We ran r²SCAN on the C vacancy at the Si core of the 30° Shockley partial in SiC (F-43m) (Burgers vector 1/6⟨112⟩, line along ⟨110⟩, glide plane (111), core structure: glide set, with its core atoms paired along the line, one defect per 12.3 Å of line) (remark: this method missed its lab check in Si) and found that its E_b to the dislocation (E_b > 0 attractive), E_F at midgap, q_core = +1, q_bulk = +2 is 1.23 eV, its E_b to the dislocation (q = +2, E_b > 0 attractive) is 1.00 eV, its E_b to the dislocation (q = +1, E_b > 0 attractive) is 1.68 eV and its E_b to the dislocation (q = 0, E_b > 0 attractive) is 2.32 eV.
When Ar interstitial at the 30° Shockley partial dislocation in Si (elemental silicon) (#227) (Burgers vector 1/6⟨112⟩, line along ⟨110⟩, glide plane (111), core structure: glide set, with its core atoms paired along the line, one defect per 15.4 Å of line) is calculated with r²SCAN (remark: this method missed its lab check), the segregation energy to the dislocation with E_F at VBM + 0.14 eV, sign chosen so that positive means attraction is 4.12 eV and the segregation energy to the dislocation with E_F at VBM + 0.73 eV, sign chosen so that positive means attraction is 4.19 eV.
We ran r²SCAN on Ni on Ga's site at the As core of the perfect 60° dislocation in GaAs (gallium monoarsenide) (#216) (Burgers vector 1/2⟨110⟩, line along ⟨110⟩, glide plane (111), core structure: glide set, with a 5/7 ring and a single period, one defect per 16.0 Å of line) (remark: this method missed its lab check in Si; includes the potential of a charged line, which depends on the cell; an electronic state is unsure) and found that its segregation energy to the dislocation with E_F at VBM + 0.16 eV, sign chosen so that positive means attraction is 1.07 eV and its segregation energy to the dislocation with E_F at VBM + 0.72 eV, sign chosen so that positive means attraction is 0.46 eV.